DFT results

[transition-state theory on r²SCAN+rVV10] single W adatom on Mn-substituted Cu(100) (Mn in 1/4 of the top layer) (remark: not checked against measurements; the adatom is metastable, as it's lower once it enters or rearranges the surface; functionals disagree on its spin; the added element's arrangement is assumed; the prefactor is assumed, and may be tenfold off): surface exchange rate per path for the adatom at 25 °C = 410 s⁻¹, surface exchange rate per path for the adatom at 100 °C = 58000 s⁻¹, surface exchange rate per path for the adatom at 250 °C = 1.7e+07 s⁻¹, surface exchange rate per path for the adatom at 400 °C = 4.4e+08 s⁻¹